Simulation summary

| Compound | Symmetry | Functional | Calculated band gap [eV] |
|---|---|---|---|
| Pd2SeI2 | #141 | DD-r2SCANH with spin-orbit coupling | 1.5 |
| Li2B2Se5 | #15 | HSE06 | 2.5 |